DFT results

Crystal & Symmetry & Theory & Remark & Ca$_{3}$CuN$_{2}$O–Ca$_{3}$CuN$_{2}$S mixing energy (P4/mmm endmembers as reference) [meV atom⁻¹] \\
\hline
Ca$_{6}$Cu$_{2}$N$_{4}$SO & I4/mmm & r2SCAN+rVV10 & doubtful: it includes the strain energy of another functional's geometry & 29.24 \\